{"compound": "HfO2 (amorphous, 6.7 OH/nm²) with the adsorbate from Ru(dmbd)(CO)3 → Ru(dmbd)(CO)2* + CO", "system": "reaction Ru(dmbd)(CO)2* + H2 → Ru(dmbd)(CO)2(H2) (which leaves the surface), 1.19 nm² cell, gas at 10 Pa", "method": "transition-state theory on HSE06-D3(BJ)//r²SCAN+rVV10", "remark": "not checked against measurements; one patch of a glass that a learned potential made; the precursor's own reaction is doubtful", "Arrhenius activation energy of the reaction from the adsorbed state (250 °C) [eV]": 0.67, "log10 of the rate constant of the reaction from the adsorbed state in s⁻¹ (250 °C)": 6.4, "log10 of the reverse rate constant in s⁻¹ (250 °C)": 8.0, "Arrhenius activation energy of desorption of the gaseous product (250 °C) [eV]": 0.86, "log10 of the rate constant of desorption of the gaseous product in s⁻¹ (250 °C)": 9.6, "log10 of the reaction probability per collision (250 °C)": -6.9}